{"formula": "interstitial O at the asymmetric 40.5° grain boundary (5 -14 3)/(-5 -13 6) (Σ23) in bcc Mo", "case": "site ranked 73 of 86 from the most stable by a learned potential, 0.66 solute atoms per nm²", "xc": "r²SCAN", "remark": "not checked against measurements; it moved off that site as it relaxed", "segregation energy from its most stable site in bulk Mo (negative if bound) [eV]": -1.13}